First-principles data

* Hf5Ni3 [P4/mmm]: PET-OMat-S (machine-learned potential) lowest optical phonon frequency at Γ (imaginary shown as negative) 40.71 cm-1
* RbHSe (rubidium hydrogen selenide) [P2₁/m, #11]: DFT-PBEsol lowest optical phonon frequency at Γ (imaginary shown as negative) 24.21 cm-1, ε_∞ (isotropic average) 3.212, isotropically averaged refractive index n(λ → ∞) 1.792